Within r²SCAN ΔSCF, a metal with a share of the trapped electrons at interstitial H (charge -1; with two electrons trapped on metals) in amorphous In-Ga-Zn-O (In:Ga:Zn = 4:1:1) (remark: not checked against measurements; a learned potential made the glass; without the cell's charged background, about 0.2 eV higher per unit of positive charge; some sites may ionize in a larger cell; some sites aren't minima in HSE06; most sites include a lasting rearrangement of the glass; most sites are probably less stable than at charge +1) is found to have a core-level In 3d binding-energy shift (relative to its element's mean in the defect-free film, mean over 23 sites where that is In) of -0.34 eV, a core-level In 3d binding-energy shift (relative to its element's mean in the defect-free film, lowest of 23 sites where that is In) of -0.73 eV, a core-level In 3d binding-energy shift (relative to its element's mean in the defect-free film, highest of 23 sites where that is In) of 0.17 eV, a core-level In 3d binding-energy shift (relative to its element's mean in the defect-free film, mean over the 4 sites where it's bonded to 3 O) of -0.16 eV, a core-level In 3d binding-energy shift (relative to its element's mean in the defect-free film, mean over the 15 sites where it's bonded to 4 O) of -0.38 eV and a core-level In 3d binding-energy shift (relative to its element's mean in the defect-free film, mean over the 4 sites where it's bonded to 5 O) of -0.37 eV. Within RPBE//rev-vdW-DF2, the reaction Ir(cod)(Cp)* + H* → Ir(cod)* + CpH* on Ir(111) (cod: 1,5-cyclooctadiene) (remark: the path may rise further; only an estimate, as no saddle converged) is found to have an activation barrier from the separately adsorbed reactants of 1.26 eV. O substituting for Nb in an off-center position in Al1 Nb3 (Pm-3n, #223) was studied in PBEsol + defect scattering theory (remark: not checked against measurements; the lattice has imaginary phonons in one or more functionals; may not be converged with the cell's size; may depend on the cell's size), where its residual resistivity in the dilute limit equals 53.0 μΩ cm per at.%. HCOOH* dissociation to COOH* + H* on Cl/Mo(110) with 8.9 Cl atoms/nm² (1.12 nm² cell) was studied in rev-vdW-DF2 (remark: the layer rearranges into a higher form than its reference, and a lower one may exist), where its C-H distance in the transition state (breaking bond) equals 1.49 Å, its magnitude of the transition state's imaginary frequency (rigid slab) equals 629 cm-1, its net Bader charge on the adsorbate in the transition state equals -0.85 e and its zero-point correction to the forward barrier equals -0.13 eV. An O atom (bonded to 1 In and 2 Zn; 3.56 Å from the defect) at an O vacancy (charge 0; the missing O was bonded to 1 Ga and 3 Zn; nearest metals Ga at 1.6 Å, Zn at 1.7 Å, Zn at 2.5 Å, Zn at 2.6 Å and Zn at 3.7 Å) in a-InGaZnO4 at a low density of 5.24 g/cm³ was studied in HSE06 on r²SCAN geometries (remark: such values missed their lab check; a learned potential made the glass), where its quadrupole coupling C_Q of ¹⁷O equals 5.11 MHz. The reaction triazole* → triazole at a full inhibitor layer of 1,2,4-triazole (bound by triazole + OH* → C2H2N3* + H2O; 2.7 per nm²) on amorphous Al2O3 film surface with an areal OH density of 7.2/nm² (1.11 nm² cell) was studied in transition-state theory on ωB97M-V//r²SCAN+rVV10 (remark: r2SCAN+rVV10 missed its lab check on layers' densities and losses; one patch of a glass that a learned potential made; the saddle may be that of another motion; the slab has a lower form), where its Arrhenius activation energy of the forward reaction (250 °C) equals 0.83 eV, its log10 of the rate constant of the forward reaction in s⁻¹ (250 °C) equals 5.7 and its log10 of the reverse rate constant in s⁻¹ (250 °C) equals 10.6. Within LAK + Boltzmann transport with a constant mean free path, Au5 K3 Tl1 (Imma, #74) (r2SCAN structure, axes a < c < b) (remark: the same calculation in r2SCAN missed its lab check) is found to have an ordinary weak-field Hall coefficient at 295 K (negative if electron-like) (field along a) of -17.0 ×10⁻¹⁰ m³/C, an ordinary weak-field Hall coefficient at 295 K (negative if electron-like) (field along b) of -13.7 ×10⁻¹⁰ m³/C, an ordinary weak-field Hall coefficient at 295 K (negative if electron-like) (field along c) of -1.68 ×10⁻¹⁰ m³/C and an ordinary weak-field Hall coefficient at 295 K (negative if electron-like) (averaged over directions) of -10.8 ×10⁻¹⁰ m³/C. loss of one H atom from adsorbed CH3N(CH3)CH2CHNCH3 to the surface, forming CH3N(CH3)CH2CNCH3* and H*, on Si-terminated CoSi2(111) was studied in harmonic transition-state theory on r²SCAN+rVV10//rev-vdW-DF2 (remark: the same calculation in rev-vdW-DF2 missed its lab check on barriers), where its log10 of the forward rate constant in s⁻¹ (200 °C) equals 10.2, its log10 of the forward rate constant in s⁻¹ (300 °C) equals 10.7, its log10 of the forward rate constant in s⁻¹ (400 °C) equals 11.1, its log10 of the backward rate constant in s⁻¹ (300 °C, per site at unit coverages) equals 7.3 and its log10 of the reaction probability per collision from the gas (300 °C) equals 0.0. An O atom (bonded to 2 In and 2 Zn; 3.28 Å from the defect) at an O vacancy (charge 0; the missing O was bonded to 3 In and 1 Zn; nearest metals In at 1.7 Å, In at 1.8 Å, In at 2.7 Å, Zn at 2.7 Å and In at 3.6 Å) in amorphous In-Ga-Zn-O (In:Ga:Zn = 5:1:3) was studied in r2SCAN meta-GGA (remark: such values missed their lab check; a learned potential made the glass), where its quadrupole coupling C_Q of ¹⁷O equals 2.06 MHz and its field-gradient asymmetry η equals 0.65. Gd on La's site in hexagonal La2O3 (P-3m1) was studied in HSE06 hybrid DFT (remark: this charge state isn't settled), where its distance from the Gd atom to its nearest neighbour, O (charge -2) equals 2.23 Å and its displacement of the Gd atom from the lattice site (charge -2) equals 0.09 Å. Zn at the (20-21)[1-210] symmetric tilt grain boundary in hcp Ru (most stable site, one solute atom per 0.72 nm²) was studied in r2SCAN meta-GGA, where its shortest Zn-Ru distance from the solute equals 2.69 Å, its Bader charge of the Zn solute equals 0.33 e and its Voronoi volume of the Zn solute equals 15.1 Å³. Substitutional Ir solute on the Cu site at a coherent (111) twin boundary in Cu (Fm-3m, #225) was studied in PBEsol on r²SCAN geometries (remark: not checked against measurements), where its segregation energy (on the site nearest the fault plane, negative if bound) equals 0.010 eV and its segregation energy (on the lowest site near the fault, negative if bound) equals -0.012 eV. SiHBr3 adsorbed on Si/Ti-terminated C54-TiSi2(131) (axes a < b < c) was studied in r²SCAN+rVV10//rev-vdW-DF2 (remark: the same calculation in rev-vdW-DF2 missed its lab check; some starts fell apart, so it may be short-lived), where its adsorption energy (negative if bound) equals -1.21 eV and its formation energy (against HBr(g), SiH4(g) and H2(g)) equals -3.61 eV. Within r²SCAN ΔSCF on r²SCAN+rVV10 geometries, a C atom (bonded to H, C and N; one of 2 alike) of intact adsorbed 1,3-dimethylimidazol-2-ylidene on bare TiN(100) surface (coverage 0.86 per nm²) (remark: not checked against measurements; the hole is probably overscreened in this small cell; a charge-transfer final state, so the main line may lie higher) is found to have a core-level C 1s binding-energy shift (relative to C bonded to H, C and N in gaseous IMe, after adding the adsorbate-free surface's work function) of -1.52 eV and a final-state (screening) part of the C 1s shift (relative to C bonded to H, C and N in gaseous IMe, after adding the adsorbate-free surface's work function) of -2.68 eV. The band of the bend of OH bonded to Si (mixed with the motion of the slab's own bonds; Si-O stretch of OH bonded to Si; the 3rd highest in wavenumber of 4 such; one mode per cell) at the reacting site before the step O-H* + SiMe2(NMe2)2 → O-SiMe(NMe2)2* + CH4 on amorphous SiO2 surface model (OH coverage = 4.1 nm⁻²) (1.5 nm² cell) was studied in r²SCAN+rVV10 (remark: one small patch, and a learned potential made the glass; less sure, as it couples to atoms that were held), where its share of the named motion in the band equals 55 %. Within RPBE//r²SCAN+rVV10, the reaction Sn* + 4 F* + Hhfac(g) → Sn vacancy + SnF3(hfac)(g) + HF(g) at a top Sn atom (originally bonded to 6 F) on SnF4(001) slab (1.65 nm² cell) (remark: r2SCAN+rVV10 missed its lab check on which materials etch) is found to have an overall reaction energy per atom removed of 1.60 eV.